{"formula": "tetragonal AuIn₈Sc₂", "sg": "P4/mmm", "xc": "r2SCAN", "density [g/cm³]": 7.877, "mean distance to the nearest neighbour [Å]": 3.002, "lattice constant a [Å]": 4.639, "lattice constant c [Å]": 11.81, "mean distance from the Au site to its 8 nearest neighbours [Å]": 2.826}
{"formula": "triclinic Co₄Ge₄TaV₃", "sg": "P-1", "xc": "r2SCAN", "density [g/cm³]": 9.229, "mean distance to the nearest neighbour [Å]": 2.379, "lattice constant a [Å]": 7.102, "lattice constant b [Å]": 7.104, "lattice constant c [Å]": 7.850}
{"formula": "cubic potassium antimony hexafluoride (KSbF₆)", "sg": "Fm-3m", "case": "+1.5% uniaxial strain along [001]", "xc": "PBEsol", "density [g/cm³]": 2.433, "mean distance to the nearest neighbour [Å]": 1.995, "shortest distance from F to its first shell of neighbours [Å]": 1.907, "longest distance from F to its first shell of neighbours [Å]": 1.908, "mean transverse strain [%]": -0.103, "experimental value": "unstrained KSbF6 (cubic, Ia-3): density = 3.457 g/cm³"}
{"formula": "PbC2O4", "sg": "C2/c", "xc": "r2SCAN+rVV10", "density [g/cm³]": 5.439, "mean distance to the nearest neighbour [Å]": 1.428, "lattice constant a [Å]": 10.46, "lattice constant b [Å]": 5.316, "lattice constant c [Å]": 7.705, "β of the conventional cell [°]": 122.7}
{"formula": "orthorhombic F₄Li₂Mg", "sg": "Cmmm", "xc": "HSE06", "density [g/cm³]": 2.634, "mean distance to the nearest neighbour [Å]": 1.988, "lattice constant a [Å]": 5.747, "lattice constant b [Å]": 8.446, "lattice constant c [Å]": 2.966, "mean distance from the F site to its first shell of neighbours [Å]": 2.043}
{"formula": "Ca2CoPO6", "sg": "Fm-3m", "xc": "PBEsol", "density [g/cm³]": 4.498, "mean distance to the nearest neighbour [Å]": 1.906, "lattice constant a [Å]": 7.324, "mean distance from the Ca site to its 12 nearest neighbours [Å]": 2.593}
{"formula": "hexagonal STeW", "sg": "P6₃mc", "xc": "r2SCAN+D3(BJ)", "density [g/cm³]": 8.961, "mean distance to the nearest neighbour [Å]": 2.522, "lattice constant a [Å]": 3.343, "lattice constant c [Å]": 13.16, "mean distance from the W site to its 6 nearest neighbours [Å]": 2.569}
{"formula": "tetragonal GeMnSn", "sg": "I4mm", "xc": "r2SCAN", "remark": "doubtful", "density [g/cm³]": 7.100}
{"formula": "trigonal Co₈CuTiW₂", "sg": "P3m1", "xc": "r2SCAN", "density [g/cm³]": 10.88, "mean distance to the nearest neighbour [Å]": 2.437, "lattice constant a [Å]": 4.702, "lattice constant c [Å]": 7.573, "mean distance from the Cu site to its 16 nearest neighbours [Å]": 2.766}
{"formula": "trigonal In₂Ni₃", "sg": "P-3m1", "xc": "PBEsol", "density [g/cm³]": 8.838, "mean distance to the nearest neighbour [Å]": 2.488, "lattice constant a [Å]": 4.079, "lattice constant c [Å]": 5.290, "mean distance from the Ni site to its first shell of neighbours [Å]": 2.583}
{"formula": "orthorhombic Cd₆SSe₆Sn₂Te", "sg": "Imm2", "xc": "r2SCAN", "density [g/cm³]": 6.582, "mean distance to the nearest neighbour [Å]": 2.829, "lattice constant a [Å]": 8.173, "lattice constant b [Å]": 8.207, "lattice constant c [Å]": 11.62, "mean distance from the Cd site to its 6 nearest neighbours [Å]": 2.883}
{"formula": "Cs2TaOI5", "sg": "I4mm", "xc": "HSE06", "density [g/cm³]": 4.535, "mean distance to the nearest neighbour [Å]": 2.876, "lattice constant a [Å]": 8.169, "lattice constant c [Å]": 12.04, "mean distance from the I site to its first shell of neighbours [Å]": 2.853}